[HSE06] LuCu2O4 (110) (space group I4_1/a), top layer O, then 2 Cu, from the bulk band edges: IP = 6.95 eV
[r²SCAN] Nb5Se4 (space group I4/m), dilute-limit Fe incorporation (remark: it replaces Nb): ΔH_sol at saturation = 0.86 eV, misfit volume ΔV = -4.6 Å³ per solute atom, impurity magnetic moment = 2.6 Bohr magnetons
[r²SCAN] CuZn2AlSe4 (space group I-42m), self-trapped electron (remark: no self-trapped carrier was found): trapping energy = 0.00 eV
[r²SCAN] W3NiB3 (130) (space group Cmcm), top layer 2 B, then W2B: work function Φ = 4.97 eV
[r²SCAN] MgNb2O6 (100) (space group Pbcn), top layer half a layer of Mg, then O: specific surface energy = 1.40 J/m2
[r²SCAN] Ba2Ir3PdSb4 (101) (space group P-4m2), top layer half a layer of Ba, then PdSb: work function Φ = 2.57 eV
[r²SCAN+rVV10] Ba3BPS7 (102) (space group Pnma), top layer 2 S, then Ba2S2: out-of-plane displacement of outer sulfur atoms (positive away from the slab centre) = -0.21 Å
[r²SCAN+rVV10] cubic antiperovskite K3OBr: K–O nearest-neighbor distance = 2.57 Å, K–Br nearest-neighbor distance = 3.64 Å
[r²SCAN] rock salt MgO, H_i-Li_Mg: metastable transition level ε(0/1-) measured from the VBM = 5.49 eV, metastable transition level ε(1-/2-) measured from the VBM = 4.12 eV
[r²SCAN with HSE06 band edges] CaMg2N2 (space group P-3m1), V_Mg defect, in the growth environment that most promotes this defect: E_f(q = +3, EF = E_VBM) = 2.78 eV, E_f(q = -1, EF = E_VBM) = 3.92 eV, E_f(q = -2, EF = E_VBM) = 5.01 eV
[r²SCAN with HSE06 band edges] HgBeS2 (space group Pna2_1), Co_Hg defect (remark: further charges may be stable): transition level ε(1+/0) measured from the VBM = 0.18 eV, transition level ε(1+/0) measured down from the CBM = 2.40 eV, transition level ε(0/1-) measured from the VBM = 2.44 eV, transition level ε(0/1-) measured down from the CBM = 0.13 eV
[r²SCAN+rVV10] KNbPdTe3 (100) (space group P2_1/m), top layer K, then Te: specific surface energy = 0.42 J/m2